TaTi2SnSe8 (P2/m), at 1 GPa by r²SCAN+D3(BJ) → d_max from Ta to its first coordination shell 2.592 Å, ΔV/V_0 -2.814 %
Ta2TiVC4 (C2/m), +1.2% uniaxial strain along [010] by PBEsol → d_max from Ta to its first coordination shell 2.206 Å, mean lateral strain ε_lat -0.275 %
TaNb (Cmmm) by PBEsol → d_max from Ta to its first coordination shell 2.841 Å
ordered Ta0.25Nb0.75C (C2/m), at 1.5 GPa by r²SCAN → d_max from Ta to its first coordination shell 2.223 Å, ΔV/V_0 -0.480 %
TaTi2HfSi8 (Pm), at 6 GPa by r²SCAN → d_max from Ta to its first coordination shell 2.783 Å, ΔV/V_0 -3.910 %
Ta3NbO10 (Amm2), -1.6% biaxial strain in the (001) plane by PBEsol → d_max from Ta to its first coordination shell 1.977 Å, strain component in the direction normal to (001) 1.144 %
ordered Nb0.5Ta0.5Si (Pmm2), -1% uniaxial strain along [001] by PBEsol → d_max from Ta to its first coordination shell 3.248 Å, mean lateral strain ε_lat 0.265 %
Ta3NaO8 (Pmmn), +1.2% uniaxial strain along [010] by PBEsol → d_max from Ta to its first coordination shell 2.030 Å, mean lateral strain ε_lat -0.357 %
ordered K0.5Li0.5TaO3 (Pmm2), +1.6% uniaxial strain along [010] by PBE → d_max from Ta to its first coordination shell 2.128 Å, mean lateral strain ε_lat -0.367 %
TaV3O8 (Cmmm), -0.8% biaxial strain in the (100) plane by PBEsol → d_max from Ta to its first coordination shell 1.997 Å, strain component in the direction normal to (100) 0.289 %
alumotantite (TaAlO4), -1% uniaxial strain along [010] by PBEsol → d_max from Ta to its first coordination shell 2.069 Å, mean lateral strain ε_lat 0.295 %
NbTa3TiC5 (Imm2), -0.75% uniaxial strain along [001] by PBE → d_max from Ta to its first coordination shell 2.237 Å, mean lateral strain ε_lat 0.172 %